When orthorhombic Al₂GaBNP₃ [Amm2] is calculated with hybrid DFT (HSE06) (remark: doubtful: it includes the strain energy of another functional's geometry), the ΔE_mix vs. Amm2 Ga₃BNP₃ and Amm2 Al₃BNP₃ is 20.38 meV per atom.
We ran hybrid DFT (HSE06) on monoclinic AlGa₂BNP₃ [Pm] (remark: doubtful: it includes the strain energy of another functional's geometry) and found that its ΔE_mix vs. Amm2 Ga₃BNP₃ and Amm2 Al₃BNP₃ is 9.910 meV per atom.